Calculated properties

[MACE-MPA-0 (machine-learned potential)] Hf2Zr2NbN5 (I4mm): polycrystalline shear modulus in the Voigt-Reuss-Hill approximation = 117.0 GPa, Young's modulus (Voigt–Reuss–Hill average) = 307.0 GPa, elastic stiffness constant C11 = 435.2 GPa, elastic stiffness constant C12 = 241.3 GPa, elastic stiffness constant C13 = 157.6 GPa, elastic stiffness constant C33 = 470.8 GPa
[EAM (force field)] CoCuAl12 (Cmmm): polycrystalline shear modulus in the Voigt-Reuss-Hill approximation = 31.76 GPa, Young's modulus (Voigt–Reuss–Hill average) = 84.57 GPa, highest Γ-point phonon frequency of the simulation cell = 294.7 1/cm, ΔE_mix vs. I4/mmm CuAl6 and I4/mmm CoAl6 = 1.297 meV atom⁻¹, Poisson's ratio (Hill) = 0.331, isotropic aggregate V_P = 6.145 km s⁻¹
[MACE-MPA-0 (machine-learned potential)] SrMnPdAs2 (I-4m2) (remark: doubtful: it relaxed to a cell whose proportions differ from the given one's by over 8%): polycrystalline shear modulus in the Voigt-Reuss-Hill approximation = 20.96 GPa, Young's modulus (Voigt–Reuss–Hill average) = 55.64 GPa, elastic stiffness constant C11 = 96.41 GPa, elastic stiffness constant C12 = 25.57 GPa, elastic stiffness constant C13 = 43.96 GPa, elastic stiffness constant C33 = 65.46 GPa
[PET-MAD-S 1.6 (machine-learned potential)] Cd4HgS4Te (Cm): polycrystalline shear modulus in the Voigt-Reuss-Hill approximation = 14.52 GPa, Young's modulus (Voigt–Reuss–Hill average) = 39.97 GPa, Poisson's ratio (Hill) = 0.376, isotropic aggregate V_P = 3.635 km s⁻¹, polycrystalline transverse sound velocity = 1.620 km s⁻¹, Debye temperature (elastic) = 181.0 K
[PET-OMAD-S (machine-learned potential)] BaSr5N3H3 (P31m): polycrystalline shear modulus in the Voigt-Reuss-Hill approximation = 23.07 GPa, Young's modulus (Voigt–Reuss–Hill average) = 57.23 GPa, highest Γ-point phonon frequency of the simulation cell = 733.6 1/cm, ΔE_mix vs. P-3m1 Ba2NH and P-3m1 Sr2NH = 3.222 meV atom⁻¹, Poisson's ratio (Hill) = 0.241, isotropic aggregate V_P = 3.925 km s⁻¹
[PET-OMat-S (machine-learned potential)] BaMg2Ga6 (Immm): polycrystalline shear modulus in the Voigt-Reuss-Hill approximation = 25.68 GPa, Young's modulus (Voigt–Reuss–Hill average) = 64.33 GPa, Poisson's ratio (Hill) = 0.253, isotropic aggregate V_P = 3.980 km s⁻¹, polycrystalline transverse sound velocity = 2.290 km s⁻¹, Debye temperature (elastic) = 267.2 K
[GGA-PBEsol] Cs4H2FBr (Pmmm): polycrystalline shear modulus in the Voigt-Reuss-Hill approximation = 7.09 GPa, Young's modulus (Voigt–Reuss–Hill average) = 18.17 GPa, highest Γ-point phonon frequency of the simulation cell = 613.8 1/cm, Poisson's ratio (Hill) = 0.282, isotropic aggregate V_P = 2.482 km s⁻¹, polycrystalline transverse sound velocity = 1.367 km s⁻¹
[SevenNet-0 (machine-learned potential)] Hf5ZrIr4Cu2 (C2/m) (remark: doubtful: it relaxed to a cell whose proportions differ from the given one's by over 8%): polycrystalline shear modulus in the Voigt-Reuss-Hill approximation = 20.80 GPa, Young's modulus (Voigt–Reuss–Hill average) = 59.77 GPa, highest Γ-point phonon frequency of the simulation cell = 174.9 1/cm, Poisson's ratio (Hill) = 0.437, isotropic aggregate V_P = 3.551 km s⁻¹, polycrystalline transverse sound velocity = 1.188 km s⁻¹
[PET-OMat-S (machine-learned potential)] ZrTi2WC4 (C2/m): polycrystalline shear modulus in the Voigt-Reuss-Hill approximation = 176.7 GPa, Young's modulus (Voigt–Reuss–Hill average) = 432.3 GPa, Poisson's ratio (Hill) = 0.223, isotropic aggregate V_P = 7.882 km s⁻¹, polycrystalline transverse sound velocity = 4.705 km s⁻¹, Debye temperature (elastic) = 699.4 K
[GGA-PBEsol] α-PbO2-type germanium(IV) oxide (Pbcn): polycrystalline shear modulus in the Voigt-Reuss-Hill approximation = 132.9 GPa, Young's modulus (Voigt–Reuss–Hill average) = 336.5 GPa, Poisson's ratio (Hill) = 0.266, isotropic aggregate V_P = 8.155 km s⁻¹, polycrystalline transverse sound velocity = 4.603 km s⁻¹, Debye temperature (elastic) = 726.5 K [measured: GeO2 (amorphous): Young's modulus = 43.1 GPa, Poisson's ratio = 0.21, longitudinal speed of sound = 3510 m/s, transverse speed of sound = 2.21 km/s (290 K); GeO2 (rutile structure, P42/mnm): shear modulus = 150.8 GPa (298 K, isotropic average); GeO2 (rutile, P42/mnm): Debye temperature = 773.3 K (293 K, from elastic constants, Hill average of single-crystal elastic constants, ultrasonic pulse)]
[PET-OMat-S (machine-learned potential)] V3C (Pmmn): polycrystalline shear modulus in the Voigt-Reuss-Hill approximation = 87.31 GPa, Young's modulus (Voigt–Reuss–Hill average) = 228.1 GPa, Poisson's ratio (Hill) = 0.306, isotropic aggregate V_P = 7.321 km s⁻¹, polycrystalline transverse sound velocity = 3.869 km s⁻¹, Debye temperature (elastic) = 566.7 K
[PET-OMAD-S (machine-learned potential)] Y5Ir4In (P4/mmm): polycrystalline shear modulus in the Voigt-Reuss-Hill approximation = 34.71 GPa, Young's modulus (Voigt–Reuss–Hill average) = 93.35 GPa, elastic stiffness constant C11 = 128.6 GPa, elastic stiffness constant C12 = 84.32 GPa, elastic stiffness constant C13 = 88.91 GPa, elastic stiffness constant C33 = 120.3 GPa